First-principles data

isolated W adatom on graphene; GGA-PBEsol (remark: the same calculation in r2SCAN+rVV10 missed its lab check on metal adatoms; functionals disagree on its spin); energy of adsorption from the free atom (negative for stable adsorption): -1.029 eV
amorphous HfO2 with 6.7×10¹⁴ OH/cm², reaction [C2H5S]* + HfCl4 → Cl* + [C2H5S]HfCl3 at a full inhibitor layer of ethanethiol (bound by EtSH + OH* → C2H5S* + H2O; 3.3 per nm²), less one molecule per cell,, supercell area 1.19 nm², p_gas = 10 Pa; transition-state theory on r²SCAN+rVV10 (remark: not checked against measurements; in the adsorbed product the ligand only bridges to the surface; one patch of a glass that a learned potential made; with estimated vibrations); Arrhenius activation energy for desorption of the gaseous product at 250 °C: 1.59 eV; log10 of the pre-exponential factor for product desorption in s⁻¹ at 250 °C: 20.0; decadic logarithm of the rate constant for release of the gaseous product from the surface in s⁻¹ at 250 °C: 4.7